Computed values

At the DFT-r2SCAN level, SrLaPdGe2 (C2/m) shows a (ρλ)_max (worst transport axis) of 45.2 ×10⁻¹⁶ Ω m².